DFT results

## O4SbYb in No. 141
PET-OMat-S (machine-learned potential) results
elastic constant C44: 51.40 GPa
Poisson's ratio (Hill average): 0.342
longitudinal speed of sound in a polycrystal: 5.307 km/s
transverse speed of sound in a polycrystal: 2.603 km/s
elastic Debye temperature: 357.1 K